| crystal | case | functional | remark | common logarithm of the defect's effective diffusion coefficient in cm² s⁻¹, 100 °C, EF = EC, trapping at charge 0 included |
|---|---|---|---|---|
| V_O in a-In-Ga-O (In:Ga = 3:1) | realization no. 3 of the 180-atom cell | r2SCAN + transition-state theory | a learned potential made the glass; not checked against measurements | -18.7 |